{"formula": "Mo(CH3C(CH2)(CH3)N)((CH3)3CN) adsorbed on Mo/N-terminated β-Mo2N(001)", "xc": "r2SCAN+rVV10//rev-vdW-DF2", "remark": "the same calculation in rev-vdW-DF2 missed its lab check; the program warned about an electronic state", "formation energy relative to Mo(s), CH4(g), NH3(g) and H2(g) [eV]": 4.27}
{"formula": "CH2NH2* -> CH2NH* + H* on PtSi(011) with Si termination, in the b < a < c setting", "xc": "rev-vdW-DF2", "d_TS(N-H), breaking bond [angstrom]": 1.51, "magnitude of the imaginary frequency at the transition state in the rigid-slab approximation [1/cm]": 827, "q_ads(TS), net Bader charge [e]": -0.93, "zero-point energy contribution to the forward activation barrier [eV]": -0.21}
{"formula": "amorphous Al2O3 with 7.2 OH/nm²", "case": "reaction O-H* + SiHCl3 → O-SiHCl2* + HCl, surface cell area 1.11 nm²", "xc": "r2SCAN+rVV10", "remark": "one patch of a glass that a learned potential made; other bonds change too; the slab has a lower form", "product-state length of the newly formed Si–O bond [angstrom]": 1.57}
{"formula": "diamond cubic silicon", "sg": "Fd-3m, cubic", "case": "Fe in an interstitial position next to substitutional B (Fe_i–B_Si), charge +1, spin 2, about Cs symmetry, nucleus: Si with 4 Si at 2.36 to 2.40 Å and 1 Fe at 2.87 Å, 2.87 Å from the atom with the most spin, mean of 2 alike", "xc": "DD-PBE0 on HSE06 geometries", "net unpaired spin inside the atomic Voronoi polyhedron [electrons]": 0.006}
{"formula": "TeEt2 adsorbed on α-cristobalite SiO2(101) with 4.9 single silanols per nm²", "case": "0.61 intact molecules per nm²", "xc": "r2SCAN+rVV10", "slab deformation energy [eV]": 0.11, "E_def(adsorbate) [eV]": 0.03, "interaction energy of the deformed adsorbate and surface [eV]": -0.87, "nonlocal vdW term of the adsorption energy [eV]": -0.33}
{"formula": "SiI3CH2CHCH2 adspecies on the Si termination of CoSi2(111)", "xc": "detailed balance with unit sticking on optB88-vdW//rev-vdW-DF2", "remark": "the same calculation in rev-vdW-DF2 missed its lab check on binding energies", "base-10 logarithm of the desorption rate constant in s⁻¹ at 200 °C": 10.9, "base-10 logarithm of the desorption rate constant in s⁻¹ at 300 °C": 12.4, "base-10 logarithm of the desorption rate constant in s⁻¹ at 400 °C": 13.5}
{"formula": "vacancy on the O sublattice at the 180° ferroelectric domain wall on (010) in polar orthorhombic (Pca2₁) ZrO2", "case": "locally Pbca, tetragonal mode reversed, no shift of the polar layers, q = +2, 3-coordinate O site, defect at (0.25, 0.75, 0.25) in the nonpolar parent cell, 54 Å² of wall per defect", "xc": "r2SCAN+rVV10", "remark": "not checked against measurements; uncorrected for its images' field, which can attract the wall", "E_bind (defect–wall, positive when attractive) [eV]": -0.004, "absolute value of the defect energy difference between the two domains [eV]": 0.000}
{"formula": "clean (0001) surface of ruthenium", "case": "surface Ru atom (bonded to 9 Ru, and to N of the adsorbate; 0.1 Å above the adsorbate-free surface's top heavy atom) beside reacted SiH2(NHtBu)2 (split into C8H21N2Si (on Ru) and H (on Ru)), adsorbed at an areal density of 0.63/nm²", "xc": "RPBE ΔSCF on r2SCAN+rVV10 geometries", "remark": "its lab check passed, but had no case like this; other products may be lower", "Ru 3d5/2 BE (vs. E_F, one-point calibration to experiment) [eV]": 279.81, "binding energy offset of the ruthenium 3d5/2 photoemission peak from the substrate's own peak [eV]": -0.18}
{"formula": "intermediate in the aqueous oxidation of the Ge-Ge bond of GeHF2-GeH3 (a cluster model of germanium) by peracetic acid", "case": "3 further explicit waters, etchant at 1 mol/L, multistep oxidation; at this point: adduct", "xc": "B3LYP-D4/C-PCM", "distance between the central Ge and the leaving Ge [angstrom]": 2.431, "length of the new Ge-O bond [angstrom]": 1.899, "angle of the new bond relative to the bond to the leaving group [deg]": 111}
{"formula": "amorphous Si3N4 with 4.3 NH2 and 4.3 NH per nm²", "case": "inhibitor layer of isopropanol (bound by iPrOH → C3H7O* + H*, opening a bond of the surface), 1.16 nm² cell", "xc": "optB88-vdW//r2SCAN+rVV10", "remark": "r2SCAN+rVV10 missed its lab check on layers' densities and losses; one more molecule would fit; one patch of a glass that a learned potential made; sensitive to the site; the slab has a lower form; this layer may not form", "full-layer coverage, until sites run out or further molecules gain over 0.8 eV less than the first [molecules per nm²]": 1.7}
{"formula": "reaction [Pb(H2O)6]²⁺ + C2O4²⁻ ⇌ [Pb(C2O4)(H2O)3] + 3 H2O in aqueous solution", "case": "ligand, in any protonation state: oxalate", "xc": "PBE0-D3(BJ)/SMD//B3LYP-D4 with 12 explicit outer waters", "remark": "the same calculation in ωB97M-V/SMD missed its lab check; the method's mean absolute error on like measurements is 2.2 log units", "common logarithm of the equilibrium binding constant at 25 °C": 7.9}
{"formula": "amorphous Ga2O3", "case": "Ga atom (bonded to 5 O; 2.65 Å from the defect) at interstitial H (charge +1; as a hydroxyl; nearest metals Ga at 2.4 Å, Ga at 2.5 Å, Ga at 2.6 Å, Ga at 2.6 Å and Ga at 2.7 Å)", "xc": "r2SCAN", "remark": "not checked against measurements; a learned potential made the glass; without the cell's charged background, about 0.2 eV higher per unit of positive charge; with the core hole its sign may differ", "Ga 1s BE shift (initial state only) vs. mean Ga BE of the defect-free film [eV]": 0.06, "initial-state contribution to the Ga 1s binding energy shift, referenced to the same atom with no defect present [eV]": 0.05}
{"formula": "gas-phase dissociative electron attachment e⁻ + ZnHPh → ZnPh⁻ + H", "xc": "ωB97M-V//ωB97X-D3(BJ)", "remark": "not checked against measurements", "0 K thermochemical threshold energy [eV]": 2.22}
{"formula": "InGaZnO4 (amorphous, quench rate = 3 K/ps)", "case": "O atom (bonded to 2 In and 2 Zn; 3.70 Å from the defect) at an O vacancy holding one H (charge -1; as H on metal; the missing O was bonded to 3 In; nearest metals In at 1.6 Å, In at 2.1 Å, In at 2.2 Å, Ga at 2.9 Å and Ga at 3.5 Å)", "xc": "LAK on r2SCAN geometries", "remark": "such values missed their lab check; a learned potential made the glass; metals trap two of the electrons, and in HSE06 such forms are almost never as stable as charge +1", "C_Q (e²qQ/h) of ¹⁷O [MHz]": 2.61}
{"formula": "clean (111) surface of copper", "case": "Mo atom (bonded to O and 4 Cl, and to Cu of the surface) of intact adsorbed MoOCl4, adsorbed at an areal density of 1.14/nm²", "xc": "r2SCAN ΔSCF on r2SCAN+rVV10 geometries", "remark": "its lab check passed, but had no case like this; its calibration, in a metal, may not carry over; at best metastable, as a reacted form is lower; less sure for a transition metal in a compound", "Mo 3d5/2 BE (vs. E_F, one-point calibration to experiment) [eV]": 229.54}
{"formula": "otherwise H-covered Ge(001)-2×1, with its top layer of Si", "case": "band of the antisymmetric stretch of H bonded to two Si (one mode per cell) at the reacting site after the step Cl* + H* → HCl(g) (with both atoms from the first of two neighbouring top atoms that aren't dimerised (SiH-Cl and SiH-H); each site atom also has an outer H), 2.6 nm² cell", "xc": "rev-vdW-DF2", "remark": "not checked against measurements; the product may have lower forms", "out-of-plane IR intensity per cell [km/mol]": 1.4}
{"formula": "HfO2(-111) (monoclinic, chlorinated surface, 9.2 Cl/nm²)", "case": "reaction Hf* + 4 Cl* + N2H4(g) → Hf vacancy + HfCl4(N2H4)(g) at a top Hf atom (originally bonded to 4 O and 3 Cl), 1.31 nm² supercell", "xc": "r2SCAN+rVV10", "remark": "not checked against measurements; includes the strain of a crowded layer; may include a rearrangement of the surface", "overall reaction energy, normalized per atom removed [eV]": 0.36}
{"formula": "a shorted capacitor of tetragonal (P4mm) PbTiO3 (001) between SrO-ended SrMoO3(001) electrodes", "case": "17 cation planes thick, ending in TiO2, cubic perovskite SrMoO3 strained to fit the film, abrupt single-domain model, at the interface that the polarization points away from", "xc": "r2SCAN+rVV10", "remark": "not checked against measurements", "interfacial separation (outermost film cations to first electrode plane) [angstrom]": 2.10, "intralayer buckling of the electrode's 1st layer [angstrom]": 0.33, "area-normalized Bader charge of the adjacent half-electrode [e/nm²]": 3.17, "average Bader charge of the film's outermost O atoms [e]": -1.29, "largest outward offset of the film's O from its terminal cation layer [angstrom]": 0.27}
{"formula": "gas-phase dissociative ionization e⁻ + Al(SiMe3)Cl → Al(SiMe3)⁺ + Cl + 2 e⁻", "xc": "r2SCAN-D4//ωB97X-D3(BJ)", "remark": "not checked against measurements", "0 K thermochemical threshold energy [eV]": 10.70}
{"formula": "amorphous indium gallium zinc oxide (In:Ga:Zn = 10:1:1 in atomic ratio) with interstitial hydrogen", "case": "q = -1, hydroxyl site: O coordinated by In (2.08 Å), In (2.21 Å), In (2.43 Å), next O 1.53 Å away from H", "xc": "r2SCAN", "remark": "a learned potential made the glass; this method's wavenumbers just missed their lab check", "ν_O-H (harmonic) [1/cm]": 2659, "length of the O–H bond [angstrom]": 1.017, "net Bader charge of H [e]": 0.63}
{"formula": "ZnS", "sg": "F-43m", "case": "antiphase boundary on (110), after sliding sideways from the ideal structure, under 2% compressive biaxial strain in the plane", "xc": "PBEsol on r2SCAN geometries", "remark": "not checked against measurements", "planar fault energy [mJ/m²]": 2433}
{"formula": "nickel monoaluminide", "sg": "Pm-3m, cubic", "case": "N in an interstitial position (N_i)", "xc": "RPBE", "remark": "not checked against measurements", "defect formation energy relative to the lowest-energy N site at the Ni-rich limit where a native defect becomes spontaneous [eV]": 0.03, "defect formation energy relative to the lowest-energy N site at the Al-rich limit where a native defect becomes spontaneous [eV]": 0.94, "ΔE_f relative to the most stable N site (midpoint chemical potentials) [eV]": 0.48}
{"formula": "free-standing (01-11) film of 6 cation layers cut from hexagonal (P-3m1) La2O3", "case": "3 H2O adsorbed per side per 55 Å², (2×1) surface unit cell, indices of the 3.9 × 3.9 × 6.1 Å bulk cell", "xc": "one-shot HSE06 on r2SCAN+rVV10 orbitals and geometries", "remark": "not checked against measurements; sensitive to the arrangement of H", "change in ionization potential relative to the bare film (from the bulk VBM, averaged over both surfaces) [eV]": 0.26}
{"formula": "gaseous SnEt2", "case": "name: diethyltin", "xc": "ωB97M-V//ωB97X-D3(BJ)", "energy change of the cation on relaxation from the neutral geometry [eV]": -0.37, "anion energy change on optimisation from the neutral molecule's geometry [eV]": -0.08}